Simulation summary

formula; space group; system; method; remark; magnetization M [μB per atom]; experiment
Fe2CoNi; P4/mmm; on the lattice of Fe2CoPd; DFT (PBEsol); -; 1.90; -
B2 MnZn; -; (001) plane strained biaxially by +1.6%, remaining dimensions unchanged; PW91; -; 0.00; -
Co3Cu; I4/mmm, #139; -; DFT (PBEsol); -; 1.28; -
KCrAs2S7; C2, #5; -; hybrid DFT (HSE06); -; 0.27; -
MnFePtNi; Cmmm, #65; at 1.5 GPa; DFT (r2SCAN); -; 1.69; -
Co2OS; P-4m2, #115; ferromagnetic configuration; PBE+U; -; 1.07; -
Fe2PtNi; Pmmm, #47; (010) plane strained biaxially by +1.6%, remaining dimensions unchanged; DFT (LDA); -; 1.57; -
GdN; Fm-3m; -; PBE+U; -; 3.50; saturation moment per atom = 3.3 μB (0 K)
Y2FeAlO6; Fm-3m, #225; -; DFT (LDA); -; 0.10; -
AgCuMn2As2; P-4m2, #115; lattice parameters set to AgCuMn2P2 values; DFT (PBEsol); -; 0.00; -
CsVMo2O8; P-3m1, #164; strained +4.5% in shear between [11-20] and [0001]; DFT (PBEsol); -; 0.17; -
orthorhombic perovskite lanthanum chromium oxide; -; -; DFT (PBE); not the ground state; 0.60; -
L10 NiPd; P4/mmm; -; DFT (PBE); -; 0.52; -
Co2PdNi2; R-3m, #166; at 20 GPa; DFT (PBE); -; 0.97; -
FeCo2F9; P1; -; PBE+U; -; 0.00; -
InVS2Se2; P-6m2, #187; -; PBE+D3(BJ); -; 0.10; -